Simulation summary

- rhombohedral HfHg₃O₂F₆ (R3̄m, No. 166): r²SCAN+SOC valence-band spin-splitting energy 0.00 meV, valence-band spin-splitting coefficient α 0.00 eV Å, conduction-electron spin splitting 0.00 meV, coefficient α of the linear-in-k spin splitting in the conduction band 0.00 eV Å
- monoclinic rubidium gallium bromide (RbGa₃Br₈) (C2/m, No. 12): r²SCAN+SOC valence-band spin-splitting energy 0.00 meV, valence-band spin-splitting coefficient α 0.00 eV Å, conduction-electron spin splitting 0.00 meV, coefficient α of the linear-in-k spin splitting in the conduction band 0.00 eV Å
- monoclinic potassium calcium copper bromide (K₂CaCu₂Br₆) (C2/m, No. 12): r²SCAN+SOC valence-band spin-splitting energy 0.00 meV, valence-band spin-splitting coefficient α 0.00 eV Å, conduction-electron spin splitting 0.00 meV, coefficient α of the linear-in-k spin splitting in the conduction band 0.00 eV Å
- monoclinic potassium strontium cadmium bromide (KSrCdBr₅) (C2/c, No. 15): r²SCAN+SOC valence-band spin-splitting energy 0.00 meV, valence-band spin-splitting coefficient α 0.00 eV Å, conduction-electron spin splitting 0.00 meV, coefficient α of the linear-in-k spin splitting in the conduction band 0.00 eV Å
- rhombohedral sodium strontium calcium chloride (Na₂SrCaCl₆) (R3, No. 146): r²SCAN+SOC valence-band spin-splitting energy 0.00 meV, conduction-electron spin splitting 0.00 meV
- rhombohedral cesium silver yttrium chloride (CsAg₂YCl₆) (R3, No. 146): r²SCAN+SOC valence-band spin-splitting energy 53 meV, conduction-electron spin splitting 0.00 meV
- C4H8N2O2 (Pbca): r²SCAN+SOC valence-band spin-splitting energy 0.00 meV, valence-band spin-splitting coefficient α 0.00 eV Å, conduction-electron spin splitting 0.00 meV, coefficient α of the linear-in-k spin splitting in the conduction band 0.00 eV Å
- rhombohedral Cs₈H₅F₃ (R3̄m, No. 166): r²SCAN+SOC valence-band spin-splitting energy 0.00 meV, valence-band spin-splitting coefficient α 0.00 eV Å, conduction-electron spin splitting 0.00 meV, coefficient α of the linear-in-k spin splitting in the conduction band 0.00 eV Å
- SrCa2V2O8 (R-3m): r²SCAN+SOC valence-band spin-splitting energy 0.00 meV, valence-band spin-splitting coefficient α 0.00 eV Å, conduction-electron spin splitting 0.00 meV, coefficient α of the linear-in-k spin splitting in the conduction band 0.00 eV Å
- monoclinic AgCs₄IBr₂ (P2/m, No. 10): r²SCAN+SOC valence-band spin-splitting energy 0.00 meV, valence-band spin-splitting coefficient α 0.00 eV Å, conduction-electron spin splitting 0.00 meV, coefficient α of the linear-in-k spin splitting in the conduction band 0.00 eV Å
- tetragonal AgBaPS₄ (I4̄, No. 82): r²SCAN+SOC valence-band spin-splitting energy 29 meV, conduction-electron spin splitting 9 meV
- trigonal ordered Hg₀.₅Cd₀.₅S (P3m1, No. 156): r²SCAN+SOC valence-band spin-splitting energy 7 meV, valence-band spin-splitting coefficient α 0.33 eV Å, conduction-electron spin splitting 0.00 meV, coefficient α of the linear-in-k spin splitting in the conduction band 0.17 eV Å
- rhombohedral Rb₂PtI₆O₁₈ (R3̄, No. 148): r²SCAN+SOC valence-band spin-splitting energy 0.00 meV, valence-band spin-splitting coefficient α 0.00 eV Å, conduction-electron spin splitting 0.00 meV, coefficient α of the linear-in-k spin splitting in the conduction band 0.00 eV Å
- orthorhombic SiOF₂ (Pbcm, No. 57): r²SCAN+SOC valence-band spin-splitting energy 0.00 meV, valence-band spin-splitting coefficient α 0.00 eV Å, conduction-electron spin splitting 0.00 meV, coefficient α of the linear-in-k spin splitting in the conduction band 0.00 eV Å
- C20H14S2 (P-1): r²SCAN+SOC valence-band spin-splitting energy 0.00 meV, valence-band spin-splitting coefficient α 0.00 eV Å, conduction-electron spin splitting 0.00 meV, coefficient α of the linear-in-k spin splitting in the conduction band 0.00 eV Å
- orthorhombic C₁₄H₁₀CdN₆Zn (Cccm, No. 66): r²SCAN+SOC valence-band spin-splitting energy 0.00 meV, valence-band spin-splitting coefficient α 0.00 eV Å, conduction-electron spin splitting 0.00 meV, coefficient α of the linear-in-k spin splitting in the conduction band 0.00 eV Å